Simulation summary

At the r2SCAN+U+rVV10 level, CrTiF₈ (P4₁2₁2) shows a calculated band gap of 1.56 eV. At the r²SCAN level, CrS (Fm-3m) shows a calculated band gap of 0.00 eV.